Crystal & Symmetry & System & Functional & Remark & Result \\
\hline
LaMo$_2$Si$_2$C & P4/mmm & ε_[110] = +0.8%, uniaxial & HSE06 & without LO-TO splitting & highest optical phonon frequency at Γ 521 cm-1 \\
MgCr$_2$SnO$_6$ & R3 & - & HISS & - & orientationally averaged effective hole mass (harmonic average) 2.419 m₀; largest on-site spin moment 2.635 μ_B \\